Simulation summary

Calculations on fluorine substituting for oxygen next to titanium substituting for hafnium in hafnon (hafnium silicate) (in its lowest form at each charge) with hybrid DFT (HSE06) (remark: not checked against measurements) yield a relaxation volume of the defect with charge -1, electron chemical potential at the VBM of 6.1 Å³ and a relaxation volume of the defect with charge -1, electron chemical potential at the CBM of 2.1 Å³.
Calculations on an ordered monolayer of the alcohol C8H18O (R-OH → RO* + ½ H2, R = octyl) on clean TiN(100) (4.48 molecules per nm², 2 per cell) with optB88-vdW on rev-vdW-DF2 geometries (remark: not checked against measurements) yield a per-molecule reaction energy ΔEr (from the uncoated surface and gaseous reactant, ΔEr < 0 favorable) of -2.28 eV.